According to PET-OMat corrected by r²SCAN, by classical dynamics, CaCeBi2O6 in P-1 (element: O, temperature: 1200, vacancies: 2) (remark: the mean slope of a curved Arrhenius plot) has an activation energy of O's diffusion with 2% of its sites empty, in dynamics under a potential corrected by DFT of 1.89 eV.
At the PET-MAD corrected by r²SCAN, by classical dynamics level, CaSnO3 in Pnma shows an activation energy of O's diffusion with 2% of its sites empty, in dynamics under a potential corrected by DFT of 0.73 eV, a log10 of O's tracer diffusion coefficient (or its upper limit) at 1200 K with 2% of its sites empty, in dynamics under a potential corrected by DFT of -7.00 cm²/s and a log ionic conductivity of O (or its upper limit) at 1200 K with 2% of its sites empty of -1.43 log₁₀ of S/cm.